DFT results

1. V7Co [Im-3m, cubic], molybdenum replacing vanadium (Mo_{V}) (next to 8 V), 1 in 28: GGA-PBEsol electronic DOS in a window of about ±0.4 eV centered on the Fermi energy 1.237 states/eV per atom
2. ZrTiSi2Te2 [P4mm, tetragonal]: HSE (remark: doubtful: it relaxed to a cell whose proportions differ from the given one's by over 8%) electronic DOS in a window of about ±0.4 eV centered on the Fermi energy 0.213 states/eV per atom